DFT results

## Si(100)(2×1)-H, one H atop each dimer atom, etch step (*Si)2(*SiH)SiH + H2O2(g) → (*Si)2SiH(OH) + *SiH(OH) (H2O2 breaking the Si-Si dimer bond), 1.18 nm² cell
r²SCAN+rVV10 results
remark: this method missed its lab check on barriers; a higher saddle may lie on the way; a lower path may exist; other bonds change too; the etchant has already bound at the start; the saddle covers only part of the step; the saddle may be that of another motion
reverse barrier: 5.67 eV

## regular Si-O bond near the interface of SiO2 on the polar faces of GaN, 1.3 Å into the amorphous SiO2 from interface 1, the Ga face, (0001), of GaN against SiO2, total charge 0, reaction: Si-O + H2O → Si-OH + H-O
HSE06 results
remark: one path at one site in one model; an end point may not be fully relaxed; more than one step, with one saddle converged; the path dips below its end; the products have a lower arrangement; not checked against measurements
reverse barrier: 1.89 eV

## otherwise H-terminated 4H-SiC(0001), reaction SiCl3CH3(g) → SiCl2CH3* + Cl* (dissociative adsorption) at two neighbouring top atoms (bare Si and bare Si), 0.98 nm² cell
r²SCAN+rVV10 results
remark: this method missed its lab check on barriers; a spin crossing wasn't calculated
reverse barrier: 2.47 eV

## an N dangling bond (backed by two Ga and one Al) near the interface of Si3N4 on the polar faces of Al0.25Ga0.75N, 1.0 Å into the Al0.25Ga0.75N from interface 2, the N face, (000-1), of Al0.25Ga0.75N against Si3N4, total charge 0, reaction: N-H + H′2 → N-H′ + HH′
RPBE results
remark: one path at one site in one model; an end point may not be fully relaxed; the path dips below its end; more than one step, with one saddle converged; not checked against measurements
reverse barrier: 1.60 eV

## C dangling bond (three Si back bonds) near the interface of SiO2 with the polar faces of 4H-SiC, 0.8 Å into the 4H-SiC from interface 2, the C face, (000-1), of 4H-SiC against SiO2, total charge 0, reaction: C-H + H2O → C-OH + H2
RPBE results
remark: one path at one site in one model; not checked against measurements
reverse barrier: 3.69 eV

## bare a-InGaZnO4, etch step *In + *OH + HCl(g) → *In-Cl + H2O(g) (HCl turning OH into H2O, with its Cl going to In; once the site has reacted with 1 HCl), 1.16 nm² cell
RPBE//r²SCAN+rVV10 results
remark: not checked against measurements; one patch of a glass that a learned potential made; other bonds change too; the reference surface relaxed to a lower form
reverse barrier (from the adsorbed products): 1.27 eV
overall barrier (largest rise from any state to a later one, desorption included): 0.84 eV

## hydroxylated (101) surface of α-cristobalite SiO2 with 4.9 single silanol groups nm⁻², etch step (*O)Si(OH)3 + H2O(g) + H2O(g) → *OH + H2O(g) + Si(OH)4(g) (H2O breaking the last Si-O back bond, with a second H2O as the proton's relay; once the site has reacted with 2 H2O), 1.63 nm² cell
r²SCAN+rVV10 results
remark: this method missed its lab check on barriers; a higher saddle may lie on the way; the saddle covers only a later part of the step; the saddle covers only part of the step
reverse barrier (from the adsorbed products): 2.00 eV

## oxygen vacancy (V_O) close to the interface between amorphous HfO2 and amorphous In3GaZn2O8, 2.9 Å into the amorphous In3GaZn2O8 from interface 1, total charge 0, reaction: the O vacancy + H2 → 2 H on its cations
RPBE results
remark: one path at one site in one model; not checked against measurements
reverse barrier: 1.00 eV

## oxygen vacancy (V_O) close to the interface between amorphous ZrO2 and amorphous SiO2, 1.2 Å into the amorphous ZrO2 from interface 1, total charge +1, reaction: H in the O vacancy → the vacancy + H on a nearby anion
HISS results
remark: one path at one site in one model; an end point may not be fully relaxed; more than one step, with one saddle converged; the products have a lower arrangement; not checked against measurements
reverse barrier: 0.33 eV

## Ge(111)-Cl surface, reaction SiH3(g) + Cl* → SiH3Cl(g) (abstraction by a radical) at a surface Ge atom, 1.25 nm² cell
RPBE//r²SCAN+rVV10 results
remark: r2SCAN+rVV10 missed its lab check on barriers; its electronic state is in doubt
reverse barrier (from the adsorbed products): 1.41 eV
overall barrier (largest rise from any state to a later one, desorption included): 0.15 eV

## β-Si3N4(0001), surface coverage 6.0 NH2 nm⁻² and 6.0 NH nm⁻², reaction N-H* + N-SiH2Cl* → (N)2SiH2* + HCl (later ligand exchange; following N-H* + SiH2Cl2 → N-SiH2Cl* + HCl; the grafted Si is bonded to one NH of the surface), 1.50 nm² cell
r²SCAN+rVV10 results
remark: this method missed its lab check on barriers; may be largely strain; other bonds change too
reverse barrier (from the adsorbed products): 0.87 eV
overall barrier (largest rise from any state to a later one, desorption included): 1.93 eV

## clean α-Al2O3(0001), etch step (*F)2(*O)3AlF → the surface without it + AlF3(g) (AlF3 leaving; once the site has reacted with 3 HF), 1.37 nm² cell
r²SCAN+rVV10 results
remark: not checked against measurements; it's only for a move to another site; other bonds change too; the saddle may be that of another motion
reverse barrier (from the adsorbed products): 2.55 eV
overall barrier (largest rise from any state to a later one, desorption included): 6.06 eV

## Si•(O₂Si) dangling bond near the Si(110)/SiO2 boundary, 1.4 Å into the amorphous SiO2 from interface 1, total charge 0, reaction: Si-H + H2O → Si-OH + H2
r²SCAN+rVV10 results
remark: one path at one site in one model; the products have a lower arrangement; not checked against measurements
reverse barrier: 1.74 eV
reaction energy (final less initial state): -0.09 eV

## regular Si-Si bond near the SiO2/Si0.5Ge0.5(001) interface with Si0.5Ge0.5 strained to Si, 1.6 Å into the Si0.5Ge0.5 from interface 1, total charge 0, reaction: Si-Si + HF → Si-F + H-Si
r²SCAN+rVV10 results
remark: one path at one site in one model; the products have a lower arrangement; not checked against measurements
reverse barrier: 1.68 eV
reaction energy (final less initial state): 0.20 eV

## an O vacancy near the interface of amorphous Al2O3 on ZnO(11-20), 5.3 Å into the amorphous Al2O3 from interface 1, total charge +1, reaction: H in the O vacancy → the vacancy + H on a nearby anion
HISS results
remark: one path at one site in one model; the products have a lower arrangement; not checked against measurements
reverse barrier: 1.26 eV
reaction energy (final less initial state): 1.85 eV

## regular Al–O bond near the interface between amorphous In3GaZn2O8 and amorphous Al2O3 on top of it, 2.8 Å into the amorphous Al2O3 from interface 2, total charge 0, reaction: Al-O + H2 → Al-H + H-O
RPBE results
remark: one path at one site in one model; the products have a lower arrangement; not checked against measurements
reverse barrier: 0.03 eV
reaction energy (final less initial state): 0.70 eV

## otherwise H-covered Si(001)-2×1, with one P atom just under the site, reaction Ge2H6(g) → GeH3* + GeH3* (dissociative adsorption) at the two atoms of one dimer (bare Si and bare Si), 2.36 nm² cell
HSE06-D3(BJ)//r²SCAN+rVV10 results
remark: r2SCAN+rVV10 missed its lab check on barriers; a lower path may exist; its electronic state is in doubt
reverse barrier: 1.96 eV

## ordinary near-interface As–As bond in Al2O3/In0.5Ga0.5As(001) (As-terminated substrate), 1.2 Å into the In0.5Ga0.5As from interface 1, the upper As-terminated (001) face of In0.5Ga0.5As against Al2O3, total charge +1, reaction: among the atoms of As-H-As, a step that breaks As-As and As-H and forms As-As, O-H and Al-O
HISS results
remark: one path at one site in one model; a more direct path may be much lower; more than one step, with one saddle converged; the products have a lower arrangement; not checked against measurements
reverse barrier: 0.42 eV

## otherwise H-covered Si(001)-2×1, reaction SiHCl(g) → SiHCl* (addition to dangling bonds; the Si atom bridges the two sites) at the two atoms of one dimer (bare Ge and bare Ge), 2.36 nm² cell
rev-vdW-DF2//r²SCAN+rVV10 results
remark: r2SCAN+rVV10 missed its lab check on barriers; a barrierless path may exist; other bonds change too
reverse barrier: 0.22 eV

## oxygen vacancy (V_O) close to the interface between amorphous HfO2 and amorphous InGaZn4O7, 1.8 Å into the amorphous HfO2 from interface 2, total charge +2, reaction: H in the O vacancy + H on a nearby anion → the vacancy + H2
HSE06 results
remark: one path at one site in one model; the products have a lower arrangement; not checked against measurements
reverse barrier: 0.65 eV
reaction energy (final less initial state): 0.43 eV

## Si_2O≡Si dangling bond near the interface in Si(001)/SiO2/HfO2, 0.5 Å into the Si from interface 4, the lower (001) face of Si against SiO2, total charge 0, reaction: Si-H + H′2 → Si-H′ + HH′
r2SCAN results
remark: one path at one site in one model; the same calculation in HSE06 missed its lab check
reverse barrier: 2.29 eV

## (0001) surface of titanium carrying 5.1 Cl per nm² on the terrace, etch step *TiCl2 + *Cl → TiCl3(g) (the Ti is an adatom, and takes Cl from the terrace), 1.19 nm² cell
rev-vdW-DF2//r²SCAN+rVV10 results
remark: not checked against measurements; a higher saddle may lie on the way; its electronic state is in doubt; r2SCAN+rVV10's magnetism here may be an artefact; the product is barely a minimum
reverse barrier (from the adsorbed products): 0.01 eV

## near-interface Ga dangling bond with three N back-bonds at Al2O3/Al0.25Ga0.75N(0001), 0.9 Å into the Al0.25Ga0.75N from interface 1, the Ga face, (0001), of Al0.25Ga0.75N against Al2O3, total charge 0, reaction: Ga-H + HF → Ga-F + H2
HISS results
remark: one path at one site in one model; an end point may not be fully relaxed; the products have a lower arrangement; not checked against measurements
reverse barrier: 0.91 eV
reaction energy (final less initial state): -0.58 eV

## a Ga dangling bond (backed by three N) near the interface of Si3N4 on the polar faces of GaN, 0.6 Å into the GaN from interface 1, the Ga face, (0001), of GaN against Si3N4, total charge 0, reaction: Ga• + H2 → Ga-H + H
HSE06 results
remark: one path at one site in one model; a route with other bond changes is lower; the released atom ends up bonded, not free; an end point may not be fully relaxed; more than one step, with one saddle converged; not checked against measurements
reverse barrier: 0.29 eV